Simulation summary

MgEu₄Ni (space group F4̄3m, #216) by PBE+U → largest spin moment on one atom 6.850 μB